Computed values

With the study of a defect (r2SCAN+rVV10, against HSE06's band edges, with one trapped carrier's self-interaction removed), we obtain for Pb at the Sn position (Pb(Sn)) in SnPOF7 in #61 a defect's formation energy in mid-gap, under the growth that favours it of 2.72 eV.
Calculations on CaB2C6 in Fmm2 with HSEsol yield an energy of formation of -0.18 eV/atom.
With r2SCAN meta-GGA, we obtain for the K2SiAs2(010) surface in #72 an ionization energy of 2.66 eV.
With r2SCAN meta-GGA, we obtain for Cu2GeSe3 in Cc a density of 5.61 g/cm³, an energy above competing phases of 12 meV/atom and a cohesive energy of 3.50 eV/atom. As measured, Cu2GeSe3 (tetragonal) has a density of 5.57 g/cm³ (300 K).